DFT results

At the HSE06@PBE level, an isolated sheet of Bi2Te2Se (on the lattice of Bi2Te2S) shows a calculated energy band gap of 1.56 eV. At the AM05 level, HfTi2VN4 (P2/m) shows a calculated energy band gap of 0.00 eV. At the PBE+U level, InCu7O4 (P2/m) (+3% biaxial strain in the (100) plane, other dimensions held) shows a calculated energy band gap of 0.72 eV. At the DFT-PBE level, HfNiGeSi (Pm) shows a calculated energy band gap of 0.00 eV. At the DFT-PBE level, ordered Ga0.375Al0.625As (P3m1) (P3m1 order with 38% unlike pairs) shows a calculated energy band gap of 0.79 eV. At the DFT-r2SCAN level, perovskite KZnF3 (Pm-3m) (-0.75% uniaxial strain along [001]) shows a calculated energy band gap of 4.56 eV. According to DFT-PBE, Pt2NiAg2Cu7 (Pmmm) has a calculated energy band gap of 0.00 eV. According to optB88-vdW, ordered NbAs0.5P0.5 (Imm2) (+1.8% shear strain between [100] and [010]) has a calculated energy band gap of 0.00 eV. According to DFT-PBEsol, V3Se4 (C2/m) (-1% biaxial strain in the (001) plane) has a calculated energy band gap of 0.00 eV. At the HSE06@PBE level, Ca2ZnAs2 (I4/mmm) shows a calculated energy band gap of 0.81 eV. At the optB88-vdW level, GeSi9C4 (Cm) shows a calculated energy band gap of 0.00 eV. According to HSE06@PBE, CsPbI2Br (Pmmm) (started as Pmmm) has a calculated energy band gap of 2.81 eV.